Simulation summary

Formula; Symmetry; Theory; Remark; Mixing enthalpy with respect to R-3m Sc₂AsTe and R-3m Y₂AsTe [meV atom⁻¹]
ScYAsTe; Cm; rMS-RPBEl; doubtful: it includes the strain energy of another functional's geometry; 12.44